DFT results

## ordered Mg0.8Zn0.2In (space group P4/mmm, tetragonal), (110) slab, 6.7 Å thin film
BEEF-vdW results
work function: 4.07 eV

## NbWS2Te2, Cl substituting for S (next to 2 Nb and 1 W) in a sheet, 1 in every 12 substituted
HSE06 results
remark: doubtful: the cells may differ in a second way, such as a distortion that only some of them made, so their differences needn't come from the stated change
work function: 4.99 eV